AlH2(acac) adsorbed on Al/Cu-terminated η2-CuAl(001) (axes b < c < a), acac: acetylacetonate
functional: rev-vdW-DF2
remark: this method missed its lab check on binding energies
harmonic ΔG_ads at 200 °C, 10 Pa: -1.16 eV
harmonic ΔG_ads at 300 °C, 10 Pa: -0.83 eV
harmonic ΔG_ads at 400 °C, 10 Pa: -0.51 eV

cubic Y2O3, Ge atom occupying an Y lattice site neighboring a Si atom occupying an Y lattice site (Ge_Y–Si_Y), charge +1, spin 1/2, on the Y site with 6 O at a mean 2.28 Å and the Y site with 6 O at a mean 2.28 Å, about C1 symmetry, nucleus: Si with 4 O at 1.66 to 1.69 Å, part of the defect, 3.97 Å from the atom with the most spin
functional: r2SCAN on HSE06 geometries
remark: this charge is never the stable one
site spin magnetisation (Voronoi-cell integration): 0.001 electrons

ruthenium (0001) bearing a complete H adlayer in the fcc positions, C atom (bonded to 3 H, and to Ru of the surface) of intact adsorbed CH3, 0.99 nm⁻² coverage
functional: RPBE ΔSCF on r2SCAN+rVV10 geometries
remark: not checked against measurements; at best metastable, as a reacted form is lower
work-function-corrected C 1s binding energy shift vs. C with 4 bonded H neighbours in CH4 vapour (Φ of the adsorbate-free surface added): -3.20 eV

unpassivated Si(111) surface in the 2×2 adatom–rest-atom structure, Mo atom (in ClMoO2; bonded to 2 O and Cl, and to Si of the surface) of reacted MoO2Cl2 (split into ClMoO2 (on Si) and Cl (on Si)), 0.65 nm⁻² coverage
functional: r2SCAN ΔSCF on r2SCAN+rVV10 geometries
remark: not checked against measurements; the real surface's full reconstruction is left out; other products may be lower; less sure, as electrons probably drifted into a level that the hole pulls down; about the mean of a spin-split line; less sure for a transition metal in a compound
Mo 3d5/2 binding energy shift with respect to Mo bound to 2 O and 2 Cl atoms in gaseous MoO2Cl2: -5.75 eV
Mo 3d5/2 binding energy shift due to final-state effects (reference: Mo attached to 2 O and 2 Cl in an isolated MoO2Cl2 molecule): -3.41 eV

bare Nb(110), ordered monolayer of the phosphonic acid C12H27O3P (R-PO(OH)2 → RPO3H* + ½ H2, R = dodecyl), 3.72 molecules per nm², 2 per cell
functional: optB88-vdW on rev-vdW-DF2 geometries
remark: not checked against measurements; noisy by about 0.05 eV
work function of the bare surface: 4.71 eV

vitreous SnO2, reaction Sn-O + H2 → Sn-H + H-O of one molecule with one Sn-O bond, for one 2.05 Å Sn–O bond chosen for its low-energy transition state, attacked Sn coordinated by 5 O, leaving O by 3 Sn, Sn–O–Sn angles 102° and 131° to that bond
functional: r2SCAN+rVV10
remark: a learned potential made the glass; reducing the cations instead may be far more favourable; the H passes by way of another atom; the attacked bond doesn't fully break
calculated zone-center band gap of the transition-state supercell: 1.50 eV

monoclinic HfO2 [P21/c], Lu on Hf's site next to Si on Hf's site, charge -1
functional: r2SCAN
remark: such values missed their lab check, which had only other elements
initial-state Hf 4f core-level binding energy shift relative to the pristine crystal for an atom 3.8 Å from the defect center: -0.54 eV
initial-state Hf 4f core-level binding energy shift relative to the pristine crystal for an atom 4.3 Å from the defect center: -0.40 eV
initial-state Hf 4f core-level binding energy shift relative to the pristine crystal for an atom 4.5 Å from the defect center: -0.24 eV
initial-state Hf 4f core-level binding energy shift relative to the pristine crystal for an atom 4.9 Å from the defect center: -0.53 eV

GaN, As atom occupying a N lattice site neighboring an interstitial Li atom (As_N–Li_i), charge +1, atom: Li with 3 N at 1.98 to 2.00 Å, 6 Ga at 2.35 to 2.45 Å and 1 As at 2.56 Å, part of the defect
functional: HSE06 ΔSCF on r2SCAN geometries
remark: such values missed their lab check, which had only other elements
Li 1s XPS chemical shift vs. Li on the Ga site (q = -2): 3.84 eV